According to B3PW91, Ca substituting for Ga in beta-GaS (P63/mmc) (1 in 16) has a computed largest spacing between adjacent energy levels near the Fermi level of 1.543 eV, a computed occupied-unoccupied gap of 1.543 eV, a total magnetization of the cell of 1 Bohr magnetons and a maximum local spin moment of 0.230 Bohr magnetons. Experiment gives undoped GaS (P63/mmc) a band gap of 2.5 eV.
According to GGA-PBEsol, Na2GeHfSe4 (P2/m) has a computed largest spacing between adjacent energy levels near the Fermi level of 0.251 eV and a computed occupied-unoccupied gap of 0.251 eV.
At the HSE level, Zr substituting for Sn in Cd2SnO4 (Pbam) (1 in 4) shows a computed largest spacing between adjacent energy levels near the Fermi level of 2.367 eV and a computed occupied-unoccupied gap of 2.367 eV.
At the HSE level, Ag2HgSiS4 (Pmn21) shows a computed largest spacing between adjacent energy levels near the Fermi level of 1.691 eV and a computed occupied-unoccupied gap of 1.691 eV.